Computed values

Ti5Ru2C3 (space group R-3m, no. 166), neutral C vacancy (site 1 of 2), calculated in a cell of 40 atoms by PBEsol → density of states within about 0.4 eV of the Fermi level 0.582 states/eV per atom
NbW2Mo8 (space group C2/m, no. 12) by HSE06 → density of states within about 0.4 eV of the Fermi level 0.394 states/eV per atom
ordered TiTa0.5Nb0.5N2 (space group I4/mmm, no. 139), (100) surface, film thickness 10.8 Å by PBEsol → work function 3.09 eV
ordered In0.75Al0.25P0.625As0.375 (space group P1, no. 1), Fe-on-Al substitution (next to 2 As and 2 P), 1 of 4 replaced by r2SCAN+rVV10 → net spin moment of the cell 5 μB, largest spin moment on one atom 3.626 μB